Simulation summary

We ran PBE0-D3(BJ)/SMD//B3LYP-D4 on the In-P bond-breaking step in wet etching of InP (modeled by the In(OH)₂(H₂O)-PH₂ cluster) by liquid water (1 further explicit water, in pure water, hydrolysis) (remark: this method missed its lab check; includes the metal's uptake of water; the metal may hold too few waters) and found that its relative free energy of TS2 at 25 °C (In-P cleavage, separated reactants taken as zero) is 62.0 kJ/mol. We ran HISS on interstitial O atom in the vicinity of the a-Hf₀.₅Zr₀.₅O₂/a-SiO₂ interface (1.2 Å into the amorphous Hf0.5Zr0.5O2 from interface 1, bonded to 3 Zr at charge +1, bonded to 3 Zr at charge -2) (remark: one site in one model; shallow levels aren't counted; includes a wider rearrangement of the stack; the defect moves or rebonds away from this site) and found that its energetically favored charge state with the Fermi level at the top of the valence band of amorphous Hf₀.₅Zr₀.₅O₂ is 1 e and its stable defect charge for the Fermi level at the bottom of the conduction band of amorphous Hf₀.₅Zr₀.₅O₂ is -2 e. We ran r2SCAN meta-GGA on an O atom (bonded to 3 In and 1 Zn; 2.99 Å from the defect) at interstitial H (charge -1; as a hydroxyl; nearest metals Zn at 2.4 Å, In at 2.5 Å, Zn at 2.7 Å, In at 2.9 Å and In at 3.0 Å) in a-InGaZnO (In:Ga:Zn = 2:1:2) (remark: such values missed their lab check; a learned potential made the glass; it may ionize in a larger cell; metals trap two of the electrons, and in HSE06 such forms are almost never as stable as charge +1) and found that its C_Q (e²qQ/h) of ¹⁷O is 1.72 MHz and its EFG tensor asymmetry is 0.55. When a freestanding Hf₀.₅Zr₀.₅O₂ membrane with (111) faces and 10 cation layers, derived from the polar oIII polymorph (Pca2_1) (polar axis c, Hf and Zr in alternate planes, bare) is calculated with one-shot HSE06 on r2SCAN+rVV10 orbitals and geometries (remark: not checked against measurements; includes the effect of the field from its faces' net charge), the surface excess energy per unit area relative to the parent crystal, averaged over both sides is 1.427 J/m² and the energy above the bulk monoclinic (P21/c) polymorph is 268.3 meV per cation.